DFT results

Q: What does r2SCAN meta-GGA give for AgCoNi in Imm2, no. 44 (constrained to the CoNiCu lattice)?
A: The net magnetic moment is 0.8 μB per atom.

Task: estimate the GGA-PBEsol result for AlBGaN3 in Imm2, no. 44.
Answer: volume 9 Å³ per atom

Q: What does GGA-PBEsol give for Pb7S3Se4 in R3m?
A: The shear modulus (Hill average) is 31.26 GPa, the Young's modulus (Hill average) is 79.11 GPa, the elastic constant C11 is 96.05 GPa, the elastic constant C12 is 28.98 GPa and the elastic constant C13 is 43.88 GPa.

Task: estimate the HISS result for CsRbK2I4 in P2/m.
Answer: volume 50 Å³ per atom

Q: What does HSE06 hybrid DFT give for CdHg3Se6Zn2 in Cm, no. 8?
A: The calculated band gap is 0.6 eV.

Task: estimate the PET-OMAD-S (machine-learned potential) result for Cu4InMg in F-43m, no. 216.
Answer: formation energy -0.1 eV per atom

Q: What does TM give for In3Te2S2 in C2/m (remark: doubtful: it includes the strain energy of another functional's geometry)?
A: The formation energy is -0.4 eV per atom.

Q: What does HSE06 hybrid DFT give for Bi2HgInP2 in Pm, no. 6?
A: The volume is 26 Å³ per atom.

Task: estimate the HISS+SOC result for AgPt5 in Cmmm, no. 65.
Answer: calculated band gap 0.0 eV

Q: What does optB86b-vdW give for Ag4PdY in F-43m, no. 216?
A: The calculated band gap is 0.0 eV.

Task: estimate the HSE06 hybrid DFT result for Be3Se2Te4Zn3 in P1, no. 1 (remark: doubtful).
Answer: mean electron effective mass 0.33 electron masses

Q: What does SCAN give for InGaAl2Sb4 in P-4m2?
A: The calculated smallest direct gap is 0.616 eV.

Q: What does HSE06 hybrid DFT give for Nb3Pd in Pm-3n, no. 223?
A: The lowest optical phonon at the zone centre (negative if imaginary) is 61.84 cm⁻¹.

Q: What does PET-OMat-S (machine-learned potential) give for BGaNSb in P3m1, no. 156 ((0001)-plane biaxial strain: +1.2%)?
A: The energy relative to the unstrained cell is 3.224 meV/atom and the mean in-plane stress, positive in tension is 2.717 GPa.

Q: What does HSE06 hybrid DFT give for Mg6SeTe5 in R3, no. 146?
A: The lattice constant a is 7.823 Å, the lattice constant c is 22.01 Å, the density is 3.684 g/cm³, the mean distance to the nearest neighbour is 2.709 Å, the shortest distance from Te to its first shell of neighbours is 2.773 Å and the longest distance from Te to its first shell of neighbours is 2.812 Å.

Q: What does GGA-PBEsol give for rock salt yttrium phosphide?
A: The bulk modulus is 91 GPa.

Task: estimate the GGA-PBEsol result for MgPb4Se5 in Immm, no. 71.
Answer: volume 27 Å³ per atom

Task: estimate the r2SCAN meta-GGA result for ZnGa2SnN4 in Pmm2.
Answer: calculated smallest direct gap 0.253 eV

Q: What does HSE06 hybrid DFT give for V2Sn in I4/mmm (at 6 GPa) (remark: without LO-TO splitting)?
A: The highest zone-center phonon frequency is 289 cm⁻¹.

Task: estimate the HSE06 hybrid DFT result for RhCuAl4 in P4/mcc.
Answer: volume 15 Å³ per atom

Task: estimate the TM result for MgO6SrWY in Cm, no. 8.
Answer: formation energy -2.7 eV per atom

Task: estimate the r2SCAN meta-GGA result for Br2Cl4Rb2Ti in I4/mmm, no. 139 ((001)-plane biaxial strain: +0.8%).
Answer: volume 30 Å³ per atom

Q: What does r2SCAN meta-GGA give for O8PbSi2Sn in Cmm2, no. 35 (remark: without LO-TO splitting)?
A: The highest zone-center phonon frequency is 844 cm⁻¹.

Task: estimate the DFT-LDA result for AuPt2Sn in P4/mmm, no. 123.
Answer: volume 16 Å³ per atom